Calculated properties

r2SCAN gives MgAg<sub>2</sub>Au<sub>2</sub>Ga in No. 26 a real relative permittivity (n² − k²) at 633 nm of -20 and an Im(ε) at 633 nm of 13. r2SCAN predicts that Ca<sub>2</sub>Pd<sub>3</sub>PtAs<sub>4</sub> in No. 115 has a minimum Pd–As interatomic distance of 2.43 Å, a minimum Pt–As interatomic distance of 2.55 Å and a minimum Ca–As interatomic distance of 3.30 Å. HSE06 predicts that NaZnPOS<sub>3</sub> in No. 1 has a calculated smallest valence-to-conduction band separation at the same k-point of 4.55 eV and a calculated band-gap energy (incl. SOC) of 4.40 eV. r²SCAN+rVV10 predicts that AuBr3 in P21/c has an average Au Bader charge of 0.53 e and an average Br Bader charge of -0.18 e. r2SCAN gives TaVRhIr in No. 119 a real relative permittivity (n² − k²) at 633 nm of 7.0 and an Im(ε) at 633 nm of 28. r²SCAN+U shifted to the HSE06 gap gives Ni<sub>2</sub>FeSbO<sub>6</sub> in No. 146 an ordinary index n<sub>o</sub> at 589 nm (E ⊥ c) of 2.21 and a n<sub>c</sub>(589 nm) of 2.18. r2SCAN predicts that VMnFeGe in No. 216 has a bulk/shear modulus ratio of 1.76, a longitudinal sound velocity of 7.29 km s⁻¹, a shear-wave speed c<sub>s</sub> of 4.14 km s⁻¹, a Debye velocity of 4.61 km s⁻¹, a Debye temperature T<sub>D</sub> of 609 K and a κ<sub>ph</sub>,min of 1.7 W/(m K). r2SCAN predicts that NaCuZrSe2S in Cmcm has an electron m* (∥ a) of 0.25 m_0, an electron m* (∥ b) of 1.9 m_0 and a m<sub>e</sub>* along c of 3.3 m_0.